Ti2CN (I4_1/amd), one Cl atom captured by the N monovacancy, Cl next to 6 Ti, 8 C and 4 N
functional: r²SCAN
partial charge on chlorine from Bader analysis: -0.86 e
V_Bader(Cl): 15.2 Å3

a-HfO2 with OH coverage of 6.7 nm⁻², Cl atom (in Cl3Ge; bonded to Ge; one of 3 alike) of reacted GeCl4 (split into Cl3Ge (on O) and Cl (on Hf)), θ = 0.84 nm⁻²
functional: r2SCAN on r2SCAN+rVV10 geometries
remark: one small patch, and a learned potential made the glass; other products may be lower
ground-state QTAIM charge of Cl: -0.48 e
Bader atomic charge q(Cl) in the core-hole final state, hole charge counted: 0.16 e
adsorbate Bader electron gain in the core-hole state (overstates charge transfer): 0.19
spread of the Cl 2p3/2 initial-state shifts across like atoms (highest minus lowest): 0.14 eV